Computed values

DFT (r2SCAN) gives LaNiSi₂ [Cmcm] a lowest mode Grüneisen parameter among Γ-point phonons above 50 cm⁻¹ of 1.06, a mode Grüneisen parameter γi for the highest zone-centre optical mode of 1.99, a dω/dP of the highest-frequency Γ-point mode of 6.34 cm⁻¹ per GPa, a highest zone-centre vibrational wavenumber excluding the longitudinal-optical (LO) shift of 363 cm^-1, a dω/dP of the highest Raman-active mode of 6.34 cm⁻¹ per GPa and a bulk modulus from hydrostatic compression of 114 GPa.
r2SCAN+rVV10 gives Ag₂HgSnS₄ [I4̄2m] a lowest mode Grüneisen parameter among Γ-point phonons above 50 cm⁻¹ of -0.21, a mode Grüneisen parameter γi for the highest zone-centre optical mode of 1.30, a dω/dP of the highest Raman-active mode of 7.26 cm⁻¹ per GPa, a dω/dP of the highest-frequency Γ-point mode of 7.26 cm⁻¹ per GPa, a highest zone-centre vibrational wavenumber excluding the longitudinal-optical (LO) shift of 341 cm^-1 and a bulk modulus from hydrostatic compression of 61 GPa.
DFT (r2SCAN) gives rubidium difluorophosphate [Pnma] a lowest mode Grüneisen parameter among Γ-point phonons above 50 cm⁻¹ of -0.04, a mode Grüneisen parameter γi for the highest zone-centre optical mode of 0.10, a dω/dP of the highest-frequency Γ-point mode of 7.79 cm⁻¹ per GPa, a highest zone-centre vibrational wavenumber excluding the longitudinal-optical (LO) shift of 1326 cm^-1, a pressure shift rate dν/dP of the highest-wavenumber Raman band of 7.79 cm⁻¹ per GPa and a bulk modulus from hydrostatic compression of 17 GPa.
DFT (r2SCAN) predicts that Ca3ScSi8 [P-4m2] has a lowest mode Grüneisen parameter among Γ-point phonons above 50 cm⁻¹ of -0.53, a mode Grüneisen parameter γi for the highest zone-centre optical mode of 1.00, a dω/dP of the highest-frequency Γ-point mode of 7.71 cm⁻¹ per GPa, a highest zone-centre vibrational wavenumber excluding the longitudinal-optical (LO) shift of 528 cm^-1, a dω/dP of the highest Raman-active mode of 7.71 cm⁻¹ per GPa and a bulk modulus from hydrostatic compression of 68 GPa.
DFT (r2SCAN) predicts that C40 niobium digermanide has a lowest mode Grüneisen parameter among Γ-point phonons above 50 cm⁻¹ of 0.73, a mode Grüneisen parameter γi for the highest zone-centre optical mode of 1.67, a dω/dP of the highest-frequency Γ-point mode of 2.83 cm⁻¹ per GPa, a highest zone-centre vibrational wavenumber excluding the longitudinal-optical (LO) shift of 259 cm^-1, a dω/dP of the highest Raman-active mode of 2.82 cm⁻¹ per GPa and a bulk modulus from hydrostatic compression of 153 GPa.
r2SCAN+rVV10 gives Ga₂SiTe [I4̄2d] a lowest mode Grüneisen parameter among Γ-point phonons above 50 cm⁻¹ of -1.48, a mode Grüneisen parameter γi for the highest zone-centre optical mode of 1.08, a dω/dP of the highest Raman-active mode of 7.44 cm⁻¹ per GPa, a dω/dP of the highest-frequency Γ-point mode of 7.44 cm⁻¹ per GPa, a highest zone-centre vibrational wavenumber excluding the longitudinal-optical (LO) shift of 412 cm^-1 and a bulk modulus from hydrostatic compression of 59 GPa.
DFT (r2SCAN) predicts that MnP-type platinum monogermanide [Pnma] has a lowest mode Grüneisen parameter among Γ-point phonons above 50 cm⁻¹ of 1.23, a mode Grüneisen parameter γi for the highest zone-centre optical mode of 1.23, a dω/dP of the highest-frequency Γ-point mode of 1.95 cm⁻¹ per GPa, a highest zone-centre vibrational wavenumber excluding the longitudinal-optical (LO) shift of 253 cm^-1, a dω/dP of the highest Raman-active mode of 1.95 cm⁻¹ per GPa and a bulk modulus from hydrostatic compression of 160 GPa.
DFT (r2SCAN) gives aluminum phosphate [I4̄] a lowest mode Grüneisen parameter among Γ-point phonons above 50 cm⁻¹ of -0.25, a mode Grüneisen parameter γi for the highest zone-centre optical mode of -0.25, a dω/dP of the highest-frequency Γ-point mode of -14.92 cm⁻¹ per GPa, a highest zone-centre vibrational wavenumber excluding the longitudinal-optical (LO) shift of 1118 cm^-1, a pressure shift rate dν/dP of the highest-wavenumber Raman band of -14.92 cm⁻¹ per GPa and a bulk modulus from hydrostatic compression of 19 GPa.
DFT (r2SCAN) gives AuSi [Cmcm] a lowest mode Grüneisen parameter among Γ-point phonons above 50 cm⁻¹ of -0.59, a mode Grüneisen parameter γi for the highest zone-centre optical mode of 0.39, a dω/dP of the highest-frequency Γ-point mode of 5.52 cm⁻¹ per GPa, a highest zone-centre vibrational wavenumber excluding the longitudinal-optical (LO) shift of 421 cm^-1, a dω/dP of the highest Raman-active mode of 5.52 cm⁻¹ per GPa and a bulk modulus from hydrostatic compression of 30 GPa.
DFT (r2SCAN) gives stannite Cu₂ZnSiTe₄ [I4̄2m] a lowest mode Grüneisen parameter among Γ-point phonons above 50 cm⁻¹ of -1.22, a mode Grüneisen parameter γi for the highest zone-centre optical mode of 1.14, a dω/dP of the highest-frequency Γ-point mode of 6.89 cm⁻¹ per GPa, a highest zone-centre vibrational wavenumber excluding the longitudinal-optical (LO) shift of 346 cm^-1, a pressure shift rate dν/dP of the highest-wavenumber Raman band of 6.89 cm⁻¹ per GPa and a bulk modulus from hydrostatic compression of 57 GPa.
DFT (r2SCAN) predicts that La2SiP [Cmcm] has a lowest mode Grüneisen parameter among Γ-point phonons above 50 cm⁻¹ of -0.14, a mode Grüneisen parameter γi for the highest zone-centre optical mode of 2.11, a dω/dP of the highest-frequency Γ-point mode of 8.51 cm⁻¹ per GPa, a highest zone-centre vibrational wavenumber excluding the longitudinal-optical (LO) shift of 282 cm^-1, a dω/dP of the highest Raman-active mode of 8.51 cm⁻¹ per GPa and a bulk modulus from hydrostatic compression of 70 GPa.
DFT (r2SCAN) gives CaPtGe [Pnma] a lowest mode Grüneisen parameter among Γ-point phonons above 50 cm⁻¹ of 0.70, a mode Grüneisen parameter γi for the highest zone-centre optical mode of 1.83, a dω/dP of the highest-frequency Γ-point mode of 4.42 cm⁻¹ per GPa, a highest zone-centre vibrational wavenumber excluding the longitudinal-optical (LO) shift of 238 cm^-1, a dω/dP of the highest Raman-active mode of 4.42 cm⁻¹ per GPa and a bulk modulus from hydrostatic compression of 98 GPa.
r2SCAN+rVV10 predicts that InSbTe₂ [R3̄m] has a lowest mode Grüneisen parameter among Γ-point phonons above 50 cm⁻¹ of -0.01, a mode Grüneisen parameter γi for the highest zone-centre optical mode of 0.72, a dω/dP of the highest Raman-active mode of 3.58 cm⁻¹ per GPa, a dω/dP of the highest-frequency Γ-point mode of 2.24 cm⁻¹ per GPa, a highest zone-centre vibrational wavenumber excluding the longitudinal-optical (LO) shift of 124 cm^-1 and a bulk modulus from hydrostatic compression of 40 GPa.
DFT (r2SCAN) predicts that La₂Pt₄ZnSi₃ [P4̄m2] has a lowest mode Grüneisen parameter among Γ-point phonons above 50 cm⁻¹ of 1.49, a mode Grüneisen parameter γi for the highest zone-centre optical mode of 2.03, a dω/dP of the highest-frequency Γ-point mode of 4.90 cm⁻¹ per GPa, a highest zone-centre vibrational wavenumber excluding the longitudinal-optical (LO) shift of 352 cm^-1, a dω/dP of the highest Raman-active mode of 4.90 cm⁻¹ per GPa and a bulk modulus from hydrostatic compression of 146 GPa.
DFT (r2SCAN) predicts that La₂Ni₄ZnSi₃ [P4̄m2] has a lowest mode Grüneisen parameter among Γ-point phonons above 50 cm⁻¹ of 1.51, a mode Grüneisen parameter γi for the highest zone-centre optical mode of 1.73, a dω/dP of the highest-frequency Γ-point mode of 4.42 cm⁻¹ per GPa, a highest zone-centre vibrational wavenumber excluding the longitudinal-optical (LO) shift of 318 cm^-1, a dω/dP of the highest Raman-active mode of 4.42 cm⁻¹ per GPa and a bulk modulus from hydrostatic compression of 124 GPa.
DFT (r2SCAN) predicts that CaLa3Si8 [P-4m2] has a lowest mode Grüneisen parameter among Γ-point phonons above 50 cm⁻¹ of 0.83, a mode Grüneisen parameter γi for the highest zone-centre optical mode of 1.30, a dω/dP of the highest-frequency Γ-point mode of 8.04 cm⁻¹ per GPa, a highest zone-centre vibrational wavenumber excluding the longitudinal-optical (LO) shift of 450 cm^-1, a dω/dP of the highest Raman-active mode of 8.04 cm⁻¹ per GPa and a bulk modulus from hydrostatic compression of 73 GPa.